Calculations on NaTi₃Ru₃AlTe in I-4m2 with PBEsol yield a net magnetic moment of 0.00 μB per atom.
With r2SCAN+U+rVV10, we obtain for Cu₁₀Al₁₁SiO₂₃F in Pm a net magnetic moment of 0.00 μB per atom.
With r2SCAN, we obtain for Sc₂ZrSi₂ in P4/mbm a net magnetic moment of 0.00 μB per atom.
With r2SCAN, we obtain for Ga4GeBiAs2 in Pmm2 a net magnetic moment of 0.00 μB per atom.
Calculations on La₂GaAlN₄ in Pbca with r2SCAN yield a net magnetic moment of 0.00 μB per atom.
With r2SCAN, we obtain for SrHg₄O₅ in I4/m a net magnetic moment of 0.00 μB per atom.
With HSE06, we obtain for Mg4Sb2O9 in P-3c1 a net magnetic moment of 0.00 μB per atom.
With r2SCAN, we obtain for LaAg₁₃Al₁₂O₂₆ in R-3 a net magnetic moment of 0.00 μB per atom.
With rev-vdW-DF2, we obtain for TeS2 in P-3m1 a net magnetic moment of 0.00 μB per atom.
Calculations on CaBiMgTaO₆ in P2₁ with r2SCAN yield a net magnetic moment of 0.00 μB per atom.
Calculations on CsMgP in P4/nmm with r2SCAN yield a net magnetic moment of 0.00 μB per atom.
With r2SCAN, we obtain for MoFeP in Pnma (remark: the magnetic order is undecided) a net magnetic moment of 0.00 μB per atom.
With r2SCAN, we obtain for KBaRhMoO₆ in F-43m a net magnetic moment of 0.00 μB per atom.
Calculations on CuAl₅Te₄S₄ in P1 with r2SCAN+rVV10 yield a net magnetic moment of 0.00 μB per atom.
Calculations on CsSrMnCrN₄ in Pbcm with r2SCAN (remark: the magnetic order is undecided) yield a net magnetic moment of 0.04 μB per atom.
Calculations on Hg₃GaF₆ in R-3m with r2SCAN+rVV10 yield a net magnetic moment of 0.00 μB per atom.
Calculations on LaMo₆Te₈ in R-3 with r2SCAN yield a net magnetic moment of 0.00 μB per atom.
With rev-vdW-DF2, we obtain for SiPSe in C2 a net magnetic moment of 0.00 μB per atom.
Calculations on InCrNbO₇ in P-3 with r2SCANh yield a net magnetic moment of 0.00 μB per atom.
With r2SCAN, we obtain for ScTaBC in Cmcm a net magnetic moment of 0.00 μB per atom.
Calculations on PaCo₂ in P-3m1 with r2SCAN+rVV10 (remark: the magnetic order is undecided) yield a net magnetic moment of 0.40 μB per atom.
With r2SCAN, we obtain for NaGa₂Mo₆N₉ in P-6 a net magnetic moment of 0.00 μB per atom.
With PBEsol, we obtain for SrCaSi in Pnma a net magnetic moment of 0.00 μB per atom.
Calculations on Hf₂Zr₅N₈ in R-3m with r2SCAN yield a net magnetic moment of 0.00 μB per atom.